AgCl3K (C2/c) | r²SCAN | Voigt–Reuss–Hill shear modulus: 7.11 GPa | VRH-averaged elastic modulus E: 18.63 GPa | VRH Poisson's ratio: 0.309 | longitudinal sound speed in the polycrystalline material: 2.916 km s⁻¹ | transverse acoustic velocity v_T in polycrystalline form: 1.533 km s⁻¹ | Debye temperature from elastic constants: 168.5 K
MoRh3Zn2 (101) surface (P4/mmm), slab thickness = 10.9 Å | GGA-PBEsol | surface energy: 2.42 J/m²
Cd5S2Se3 (100) surface (I-4m2), slab thickness = 8.5 Å | HSE06 | E_vac − E_VBM: 6.31 eV
Mo3PdSe8 (R-3) | AM05 | density of states within about 0.4 eV of the Fermi energy: 0.638 states/eV per atom | spin polarization P close to the Fermi level: -12.02 % | largest local spin magnetic moment μ_spin: 1.243 Bohr magnetons
CoIr2Zn, film with its surfaces parallel to the (100) planes, ~9 Å thick | optPBE-vdW | magnetic moment per atom: 0.16 μB per atom
Fe3Ga2 (R-3m), (10-11) surface, 8.3 Å film | PBEsol+DMFT | largest lasting magnetic moment of any d shell in the paramagnetic regime: 2.511 Bohr magnetons | largest instantaneous d-shell magnetic moment: 2.710 Bohr magnetons
BaMgAg2In2 (P-3m1), Pb substituting for In, 12.5% Pb | r²SCAN | lattice parameter a: 4.773 Å | unit cell dimension c: 8.123 Å | average bond length at the dopant site (10 nearest neighbors): 3.224 Å | ΔV_atom/V_atom: 0.342 %
TiMoSi2C4 (P3m1), neutral Si vacancy (site 2 of 2), 32-atom cell, from the pure elements | r²SCAN+D3(BJ)-ATM | energy of formation: 4.13 eV
InSn (11-20) surface (P-6m2), slab thickness = 19.4 Å | r²SCAN (remark: doubtful) | density of states within about 0.2 eV of the Fermi energy: 0.557 states/eV per atom
La6Ni4N6SbP3 (Amm2) | r²SCAN | atomic volume: 16.2 Å3/atom
stannite Cu2ZnGeS4 (I-42m), Ag substituting for Ge, 1 in 4 | r²SCAN | energy of substitution: 2.05 eV
Cd2HgS3 (100) surface (Cmc21), slab thickness = 12.4 Å | GGA-PBEsol | surface energy: 0.37 J/m²